Calculated properties

compound; space group; system; functional; remark; surface energy [J/m²]
Cd3Zn2Te5(010) surface; Cm; 6.7 Å thick layer; DFT-HSE06; -; 0.26
La2Co2Ge2N(010) surface; C2/m; 9.8 Å thick layer; SevenNet-0 (machine-learned potential); -; 1.02
V2RhPd2(110) surface; I4/mmm; 7.6 Å thick layer; DFT-PBEsol; -; 2.58
LiSrBi(100) surface; P4/nmm; 7.2 Å thick layer; DFT-PBEsol; -; 0.73
AgCu6; Immm; (100) surface, 3.9 Å film; HISS; doubtful: it includes the strain energy of another functional's geometry; 1.36
TiGa2(001) surface; I4_1/amd; 6.0 Å thick layer; vdW-DF-cx; doubtful: it includes the strain energy of another functional's geometry; 1.59
V5Mo2(100) surface; C2/m; 13.4 Å thick layer; DFT-PBEsol; -; 3.19
Fe2CoB2(101) surface; P4/mbm; 3.8 Å thick layer; PET-OMat-S (machine-learned potential); -; 2.84